Computed values

Calculations on the cobalt zirconium nitride CoZr4N5 in I4/m, #87 (AFM, alternating (110) planes) with HISS yield a magnetization M of 0.00 μB/atom. Calculations on the Au-Ag-Zn compound AuAg4Zn4 in I4/mmm, #139 with MACE-MPA-0 (machine-learned potential) (remark: doubtful: it relaxed to a cell whose proportions differ from the given one's by over 8%) yield a VRH shear modulus G of 18.19 GPa, a Young's modulus (Voigt–Reuss–Hill average) of 51.03 GPa, an elastic constant C11 of 99.47 GPa, an elastic constant C12 of 82.25 GPa, an elastic constant C13 of 85.27 GPa and an elastic constant C33 of 86.95 GPa.